DFT results

Crystal; Space group; Case; Functional; Remark; Result
4H-SiC; P63mc; S on C's site next to interstitial H, 4H polytype, charge +1, on the C site with 4 Si at 1.89 Å; r²SCAN; such values missed their lab check; "initial-state C 1s core-level binding energy shift relative to the pristine crystal, averaged over 2 atoms at 1.9 Å from the defect center (lower value of 2 inequivalent site types at that distance) 0.17 eV; initial-state C 1s core-level binding energy shift relative to the pristine crystal for an atom 1.9 Å from the defect center (higher value of 2 inequivalent site types at that distance) 0.38 eV; C 1s binding energy shift from the defect-free crystal in the initial-state approximation, for one atom 3.6 Å from the defect centre (lower value of 2 site types at this distance) 0.04 eV; average initial-state C 1s core-level shift (CLS, binding-energy scale) from pristine bulk for 2 atoms in the shell 3.6 Å from the defect center, higher in value of the shell's 2 environments 0.23 eV; initial-state chemical shift of the C 1s binding energy with respect to the defect-free host, averaged over 3 atoms located 3.7 Å from the center of the defect 0.56 eV; initial-state C 1s BE shift vs. pristine bulk (one atom, 4.8 Å from defect center) 0.57 eV"
diamond (carbon); -; Na at a substitutional site, charge state -3; r²SCAN; "such values missed their lab check; one k-point can split like atoms by about 0.3 eV"; "initial-state C 1s core-level binding energy shift relative to the pristine crystal, averaged over 3 atoms at 1.9 Å from the defect center (lower value of 2 inequivalent site types at that distance) -5.98 eV; initial-state C 1s core-level binding energy shift relative to the pristine crystal for an atom 1.9 Å from the defect center (higher value of 2 inequivalent site types at that distance) -5.92 eV; initial-state chemical shift of the C 1s binding energy with respect to the defect-free host, averaged over 5 atoms located 2.5 Å from the center of the defect -2.48 eV; initial-state chemical shift of the C 1s binding energy with respect to the defect-free host, averaged over 6 atoms located 2.6 Å from the center of the defect -2.48 eV"